Simulation summary

The initial uptake of bis(ethylcyclopentadienyl)ruthenium after the inhibitor butylphosphonic acid (100 Pa; a layer with a one-molecule gap in each cell wherever it stays, which leaves SiOCH with none) on amorphous WO3 with 4.1 OH per nm² (a model of tungsten's native oxide) versus methylated amorphous SiO2 (a model of SiOCH), with 2.8 Si-CH3 and 1.4 OH per nm² (precursor supplied at 10 Pa) was studied in transition-state theory on rev-vdW-DF2//r²SCAN+rVV10 (no better than guessing on published processes) (remark: this method missed its lab check on sticking probabilities; first steps on ideal surfaces, not a film's selectivity; one patch of a glass that a learned potential made; the slab may have a lower form; this approach missed its lab check on selectivity; uptake on SiOCH may be too high; uptake on oxidised W is rough), where its orders of magnitude in uptake-rate ratio, oxidized W over SiOCH, at 250 °C equals 12.0 and its orders of magnitude in uptake-rate ratio, oxidized W over SiOCH, at 350 °C equals 9.5.